DFT results

With HSE06-D3//r²SCAN+rVV10, we obtain for the CO₂/amorphous InGaZnO₄ adsorption system with a bare substrate (coverage 0.86 per nm², intact) (remark: not checked against measurements; one small patch, and a learned potential made the glass; a bond of the surface opens) an adsorption energy, negative when adsorption is favourable of -1.34 eV.

With HSE06-D3(BJ)//r²SCAN+rVV10, we obtain for the reaction [C5H9O2]* + Hf(NMe2)4 → NMe2* + [C5H9O2]Hf(NMe2)3 (Hf(NMe2)4 = tetrakis(dimethylamido)hafnium) at a full inhibitor layer of pivalic acid (bound by tBuCOOH + OH* → C5H9O2* + H2O; 2.8 per nm²) on non-crystalline SiO₂ with 4.1 surface OH groups per square nanometer (1.45 nm² cell) (remark: not checked against measurements; an unconfirmed saddle; one patch of a glass that a learned potential made; the slab has a lower form) a ΔE‡ relative to the separated reactants of 1.05 eV and a transition-state energy relative to the adsorbed state of 1.81 eV.

With transition-state theory on rev-vdW-DF2//r²SCAN+rVV10, we obtain for the reaction Hf(NMe2)4 → C8H23HfN4* + H* (by C-H scission; Hf(NMe2)4 = tetrakis(dimethylamido)hafnium) at a full inhibitor layer of ethanethiol (bound by EtSH → C2H5S* + ½ H2; 6.3 per nm²) on bare Ru(0001) surface (1.57 nm² cell, gas at 10 Pa) (remark: not checked against measurements; a product has no bond to the surface, and might desorb; with estimated vibrations) a lg(k_rev/s⁻¹), T = 250 °C of -1.7.

With HSE06 on r²SCAN+rVV10 geometries, we obtain for an unsupported 3-cation-layer HfO₂ (1̄01) slab cleaved from the monoclinic P21/c phase (bare) (remark: not checked against measurements; the film left that phase as it relaxed, and what it became depends on the search; the k-mesh can miss a band edge) a VBM depth below the mean vacuum level of the two faces of 7.95 eV, an E_vac − E_CBM averaged over both faces of 2.32 eV and a computed electronic band gap (counting any surface states) of 5.62 eV.

Calculations on a nearest-neighbor Sn_Si–Feᵢ pair in Si-I (charge +1, spin 3/2, about C2v symmetry, nucleus: Si with 4 Si at 2.33 to 2.36 Å, 4.8 Å from the atom with the most spin, mean of 2 alike) with DD-PBE0 on HSE06 geometries yield a spin density integrated over the atom's Voronoi cell of 0.017 electrons.